Calculated properties

1. amorphous SiO2 with 4.1 OH per nm², band of the Si-O stretch of OH bonded to Si (mixed with the motion of the slab's own bonds; the lower in wavenumber of 2 such; 2 modes per cell) at the reacting site before the step O-H* + O-HfCl3* → (O)2HfCl2* + HCl (earlier: HfCl4 binds at O-H and loses Cl as HCl), 1.5 nm² cell: PBEsol (remark: not checked against measurements; one small patch, and a learned potential made the glass) infrared intensity per cell for polarization perpendicular to the surface 50 km/mol
2. clean Si(001)-2×1, band of the twist of SiH2 bonded to two Si (mixed with the wag of SiH2 bonded to two Si; one mode per cell) at the reacting site after the step Si2H6(g) → Si2H5* + H* (at the two atoms of one dimer (bare Si and bare Si)), 2.4 nm² cell: PBEsol (remark: not checked against measurements; the product may have lower forms; rough, from few k-points) total in-plane IR intensity per cell (both components added) 150 km/mol